Simulation summary

Compound, Theory, Separation between the metal and substrate slabs [angstrom]
Li2CO3(001)/Cu(001) interface, r²SCAN+rVV10, 2.50
N-terminated Ta2N(0001)/Co(0001) interface, r²SCAN+rVV10, 1.36
NiAl(110) on Ga2O3(11−20) (corundum structure), r²SCAN+rVV10, 1.17
Au(111) on HfO2(110) (polar orthorhombic hafnia structure), r²SCAN+rVV10, 2.34
Ta3N5(110)/Cr(110) interface, r²SCAN+rVV10, 1.38
Co(0001) on AlN(11−20) (wurtzite structure), r²SCAN+rVV10, 1.98
Si2N2O(110)/TiAl(101) interface, r²SCAN+rVV10, 1.94
Ir(111) on BeO(10−10) (wurtzite structure), r²SCAN+rVV10, 2.43